At the DFT (r2SCAN) level, ErPt₂Si₂ (space group #129) shows a mass per unit volume of 12.05 g/cm3, a formation energy with respect to competing phases of -53 meV atom⁻¹ and a total DOS at the Fermi energy of 0.43 per eV per atom.
At the hybrid DFT (HSE06) level, LaZnSn (space group P63/mmc) shows a calculated electronic band gap of 0.00 eV.